{"compound": "mixed Cl/F-terminated Si(111) (Cl:F = 2:1)", "method": "VASP (PBE)", "grafting reaction energy [eV per site]": -0.672, "ionization energy [eV]": 5.97, "electron affinity (E_vac − EC) [eV]": 5.39}
{"compound": "⅔ CN + ⅓ P on the C face of 3C-SiC(111) at −2.3% strain", "method": "DFT-PBEsol", "grafting reaction energy [eV per site]": 0.390}